Computed values

With TASK on r2SCAN geometries, we obtain for ZnO (P63mc) at a doping level of 2.6×10²¹ cm⁻³ (6.25% substitution of Zn by Nb) (periodic array of neutral dopants, at the undoped r2SCAN lattice, no spin-orbit coupling) (remark: not checked against measurements) a mean energy of the third-lowest majority-spin Nb d level in the conduction band (above the valence band edge) of 5.03 eV, a bottom of the third-lowest majority-spin Nb d level in the conduction band (above the valence band edge) of 4.56 eV, a top of the third-lowest majority-spin Nb d level in the conduction band (above the valence band edge) of 6.10 eV, a filling of the third-lowest majority-spin Nb d level in the conduction band of 0.0 % and a share on Nb of the third-lowest majority-spin Nb d level in the conduction band of 56 %.
Calculations on Nb-doped ZnO (P63mc, 2.08% of Zn sites substituted, 8.8×10²⁰ cm⁻³) (periodic array of neutral dopants, at the undoped r2SCAN lattice, site symmetry m, no spin-orbit coupling) with LAK on r2SCAN geometries (remark: not checked against measurements; another form is close in energy, and other methods may prefer it) yield a mean energy of the third-lowest majority-spin Nb d level in the conduction band (above the valence band edge) of 4.56 eV, a bottom of the third-lowest majority-spin Nb d level in the conduction band (above the valence band edge) of 4.16 eV, a top of the third-lowest majority-spin Nb d level in the conduction band (above the valence band edge) of 4.86 eV, a filling of the third-lowest majority-spin Nb d level in the conduction band of 0.0 % and a share on Nb of the third-lowest majority-spin Nb d level in the conduction band of 48 %.
With LAK on r2SCAN geometries, we obtain for β-Ga2O3 (space group C2/m) doped with 1.6×10²¹ cm⁻³ Nb (4.17% substitution on the Ga sublattice) (periodic array of neutral dopants, site beside 6 O, at the undoped r2SCAN lattice, site symmetry m, no spin-orbit coupling) (remark: not checked against measurements; dopant states pin the Fermi level, so the carrier count is an estimate) a mean energy of the third-lowest majority-spin Nb d level in the conduction band (above the valence band edge) of 4.85 eV, a bottom of the third-lowest majority-spin Nb d level in the conduction band (above the valence band edge) of 4.78 eV, a top of the third-lowest majority-spin Nb d level in the conduction band (above the valence band edge) of 4.98 eV, a filling of the third-lowest majority-spin Nb d level in the conduction band of 0.0 % and a share on Nb of the third-lowest majority-spin Nb d level in the conduction band of 78 %.